1. amorphous InGaZnO4 of low density (5.53 g/cm³), O atom (neighbours Ga at 1.86 Å (which has 3 O), Zn at 2.04 Å (5 O), Zn at 2.05 Å (4 O), Zn at 2.06 Å (5 O); 2.8 Å from the defect) at an O vacancy (charge +1; the missing O was bonded to 2 In and 1 Ga; nearest metals Ga at 1.8 Å, In at 2.4 Å, In at 3.0 Å, Zn at 3.1 Å and In at 3.4 Å): HSE06 on r2SCAN geometries (remark: a learned potential made the glass; it may ionize in a larger cell; this form is never the stable one in HSE06) local s spin magnetization inside the PAW sphere 0.010 electrons, p component of the local spin magnetization in the PAW sphere 0.065 electrons
2. amorphous Al2O3 with 7.2 OH per nm², C atom (in C2H5; bonded to 2 H and C, and to Al of the surface) of reacted ZnEt2 (split into C2H5Zn (on O) and C2H5 (on Al)), coverage 0.45 per nm²: PBEsol ΔSCF on r2SCAN+rVV10 geometries (remark: its lab check passed, but had no case like this; one small patch, and a learned potential made the glass; the surface is metastable, as it has a lower form; other products may be lower) C 1s binding energy (referenced to the vacuum level of the adsorbate-free surface, calibrated to one measured line) 288.17 eV
3. gas-phase reaction InF3(PMe3) → InF3 + PMe3: a collision-limit estimate on ωB97M-V//PBE0-D3(BJ) (remark: not checked against measurements) upper limit of log10 k∞ (k∞ in s⁻¹) at 200 °C 0.2, upper limit of log10 k∞ (k∞ in s⁻¹) at 300 °C 3.2, upper limit of log10 k∞ (k∞ in s⁻¹) at 400 °C 5.3
4. SnS-type GeSe monolayer, at -2% biaxial strain, in a form with the polar displacement turned along the zigzag axis, on the polar form's lattice: LDA (remark: not checked against measurements) energy measured from that of the polar phase 9.12 meV per 4-atom cell
5. H-covered GaN(000-1), reaction Mg(C5H5)2(g) + H* → MgC5H5* + C5H6(g) (exchange with a surface group; the molecule's C atom bonds to the surface group's H atom, and the rest of the molecule stays on the surface) at a surface N atom, H on three top atoms in four, 1.05 nm² cell: HSE06-D3(BJ)//r2SCAN+rVV10 (remark: not checked against measurements) energy of adsorption before reaction, with negative values for bound states -1.14 eV, reaction energy after desorption of the gaseous product, relative to the separated reactants -0.17 eV, reaction energy excluding product desorption (separated reactants to adsorbed products) 0.10 eV
6. polar orthorhombic (Pca21) HfO2 with Te on 12.5% of the cation sites, no applied stress, one quasirandom Hf28Te4O64 supercell, single-domain homogeneous reversal, Pbcm-mediated, O crossing from one side of the cation planes to the other: PBEsol (remark: not checked against measurements) polarization switching barrier 176.1 meV per formula unit, ΔE between final and initial polarization states, E_final − E_initial, with dopants kept on their original sites -0.6 meV per formula unit, spontaneous polarization P_s (half the switched charge along c) 75.0 μC/cm²
7. transition state of the gas-phase silylation WH2Cp2 + SiH4 → WH2(SiH3)Cp + CpH, on the S = 1 surface: ωB97X-D3(BJ) spin density summed over the first reactant's atoms 1.92
8. MoSi2 [I4/mmm, tetragonal], W atom occupying a Si lattice site: optB86b-vdW on r2SCAN geometries (remark: not checked against measurements; may not be converged with the cell's size) defect formation energy of dissolved W, chemical potentials fixed by bulk W and bulk Si 3.50 eV
9. InP (F-43m) with S on 3.7% of the P sites (7.3×10²⁰ cm⁻³), periodic array of neutral dopants, at the undoped r2SCAN+rVV10 lattice, no spin-orbit coupling: HSE06 on r2SCAN geometries (remark: not checked against measurements; the Fermi level is uncertain; the sampled k-points may miss some valleys) Fermi level position with respect to the conduction band edge (E_F − E_c) 1.108 eV
10. OH-terminated amorphous HfO2 (6.7 OH nm⁻²), reaction MoO2Cl2 → MoO2Cl* + Cl* at a full inhibitor layer of acetylacetone (enol) (bound by Hacac + OH* → C5H7O2* + H2O; 3.3 per nm²), A = 1.19 nm² per cell: optB88-vdW//r2SCAN+rVV10 (remark: not checked against measurements; from a constrained structure, not a true saddle; one patch of a glass that a learned potential made; the top may be a constrained point on the way into the layer) apparent activation energy relative to the separated reactants 0.20 eV, inhibitor-induced shift in transition-state energy (inhibited minus uninhibited surface, each at its best site) 1.72 eV
11. α-cristobalite SiO2(101) with 4.9 Q³ silanols/nm², Hf atom (in CHCl2HfO2; bonded to 2 O and 2 Cl, and to 2 O of the surface) of the adsorbed product of the step O-HfCl3* + HCOOH → O-HfCl2(O2CH)* + HCl (earlier: HfCl4 binds at O-H and loses Cl as HCl), coverage = 0.61/nm2: r2SCAN ΔSCF on r2SCAN+rVV10 geometries (remark: its lab check passed, but had no case like this; its calibration, in a metal, may not carry over; the product may have lower forms; less sure for a transition metal in a compound) Hf 4f7/2 binding energy (referenced to the vacuum level of the adsorbate-free surface, calibrated to one measured line) 23.38 eV
12. gallium zinc oxide (amorphous, 2 Ga per 1 Zn), Zn atom (bonded to 4 O; 3.36 Å from the defect) at an O vacancy holding one H (charge +1; as H on metal; the missing O was bonded to 3 Ga; nearest metals Ga at 1.8 Å, Ga at 2.0 Å, Ga at 2.3 Å, Ga at 3.3 Å and Zn at 3.4 Å): LAK on r2SCAN geometries (remark: such values missed their lab check; a learned potential made the glass) ⁶⁷Zn quadrupole coupling C_Q (eQV_zz/h) -14.3 MHz
13. Si-I, Al at a substitutional site complexed with a single vacancy, charge -1, spin 1, about D3d symmetry, nucleus: Si with 4 Si at 2.34 to 2.36 Å, 2.35 Å from the atom with the most spin, mean of 12 alike: PBEsol on HSE06 geometries (remark: the ground state is unsure; the isotropic part lacks core polarization) A_iso(²⁹Si) -3.08 MHz, ²⁹Si dipolar hyperfine coupling T (A∥ = a_iso + 2T) -1.25 MHz
14. O vacancy with 2 of its neighboring O swapped for 2 N, near the a-HfO2/a-In2O3 interface, at a depth of 0.0 Å in amorphous HfO2 from interface 1: HSE06 (remark: one site in one model) total spin magnetic moment (q = +4) 0.00 μ_B
15. carbon-bridged OSG (SiCOH) with bridging CH2:O = 1:3 (model Si32C16O48H32), one Ne atom, most stable location in one simulation box, center-to-nearest-atom distance in undisturbed glass: 2.53 Å, shortest contact: Ne···H 2.58 Å: r2SCAN+rVV10 (remark: not checked against measurements; the glass is a bond-switching model) incorporation energy E_inc (free-gas reference, negative means bound) -0.14 eV, ZPE correction to the solution energy 0.01 eV
16. InSb-I, Ta atom occupying an In lattice site, chemical potentials referenced to the elemental phases: HSE06 (remark: an unsure finite-size correction; a hybrid suits this metal reservoir poorly; not checked against measurements) formation energy for E_F in the middle of the band gap 2.56 eV, ground-state defect charge for E_F − E_V = E_g/2 0.00 e, charge-state +1 formation energy (E_F at the VB maximum) 2.42 eV, charge-state 0 formation energy (E_F at the VB maximum) 2.56 eV
17. reaction Ta((CH3)3CNH)(NH)* → Ta((CH3)3CN)(NH)* + H* on N-terminated ε-TaN(10-11): optB88-vdW//rev-vdW-DF2 (remark: the same calculation in rev-vdW-DF2 missed its lab check) E_TS − E_IS, with the adsorbed reactant as initial state 0.88 eV
18. bare CoSi2(111), ending in a Si-Co-Si trilayer, N atom (in C4H12NSi; bonded to 2 C and Si, and to Si of the surface) of reacted SiH3(NEt2) (split into C4H12NSi (on Co and Si) and H (on Co and Si)), coverage 0.91 per nm²: RPBE ΔSCF on r2SCAN+rVV10 geometries (remark: its lab check passed, but had no case like this; other products may be lower) binding energy of the N 1s photoemission line (zero at the Fermi level, calibrated using one measured line) 399.11 eV
19. P-doped 2H-MoS2 (P63/mmc) with 1% of S sites substituted (3.7×10²⁰ cm⁻³), neutral dopants periodically arranged in the layered bulk, cell fixed to the undoped r2SCAN+rVV10 one, spin-orbit interaction omitted: LAK on r2SCAN+rVV10 geometries (remark: not checked against measurements) ε_v − ε_F for the undoped host with a jellium background at matched hole concentration 0.243 eV
20. W(110) (clean surface), surface W atom (bonded to 10 W, and to 2 C of the adsorbate; 0.1 Å above the adsorbate-free surface's top heavy atom; one of 3 alike) beside the adsorbed product of the step aniline → NHPh* + H* (aniline dissociates at a bond to H), coverage = 0.88/nm2: r2SCAN+rVV10 (remark: the product may have lower forms) W-W bond length (min) 2.73 angstrom, maximum W–W bond length 3.19 angstrom, minimum W–C bond distance to the adsorbed species 2.25 angstrom, longest W–C bond length to the adsorbate 2.49 angstrom
21. NH2N* dissociation to NH2* + N* at the (321) surface of molybdenum: harmonic transition-state theory on rev-vdW-DF2 (remark: this method missed its lab check on barriers) log₁₀ of the forward rate constant k_f (s⁻¹) at 200 °C 8.8, log₁₀ of the forward rate constant k_f (s⁻¹) at 300 °C 9.6, log₁₀ of the forward rate constant k_f (s⁻¹) at 400 °C 10.2, log10 k_b (s⁻¹ per site, unit coverages) at 300 °C -11.8
22. bare Co(0001) slab, reaction Hf(NO3)4 → HfN4O12* (with its ring open), A = 0.84 nm² per cell: r2SCAN+rVV10 (remark: this method missed its lab check on barriers; a lower path may exist) apparent activation energy relative to the separated reactants -2.63 eV
23. Si substituting for Co at the coincidence interface of B20 CoSi(001) with TiN(001), 1 antisite/0.77 nm², 4:9 surface-cell match, twist angle 0°, strain in TiN of -2.4% and -2.4%: PBEsol (remark: not checked against measurements; an idealized interface, with no sites tried inside the TiN; the interface was relaxed in a higher electronic state) solute segregation energy to the energetically preferred site from a substitutional site in bulk CoSi (negative if bound) -2.12 eV
24. the gas-phase dissociative electron attachment e⁻ + SiH2(NHtBu)2 → SiH(NHtBu)2⁻ + H: r2SCAN-D4//ωB97X-D3(BJ) (remark: not checked against measurements) thermochemical threshold at 0 K 2.89 eV